First-principles data

With rev-vdW-DF2, we obtain for CH3C(C)OH(ads) on Ir(100) (remark: this method missed its lab check) a formation energy relative to CH4(g), H2O(g) and H2(g) of 1.94 eV.